MS2 gives HfN (P63/mmc) a formation energy from the elements of -1.48 eV/atom. Measurements on HfN (Fm-3m) find a formation enthalpy of -369.3 kJ/mol (298 K).

GGA-PBEsol predicts that Mn3O4 (Fdd2) (-2.4% uniaxial strain along [001], other dimensions held) (remark: doubtful) has a hole eff. mass (directional harmonic avg.) of 2.414 m_0.

GGA-PBE predicts that Li3As (Fm-3m) has a shear modulus (VRH average) of 32.36 GPa, an E$_{Hill}$ of 76.10 GPa, a C$_{11}$ of 57.69 GPa, a C$_{12}$ of 29.82 GPa and a C$_{44}$ of 56.26 GPa.

PBE+U predicts that K2CoVF8 (Cmme) has a magnetic moment of 0.33 μB per atom.